First-principles data

Compound & Symmetry & System & Functional & Computed band gap [eV] \\
\hline
BaSrCu$_{2}$Si$_{4}$ & C2/m & (2,2) superlattice & HSE06 & 0.00 \\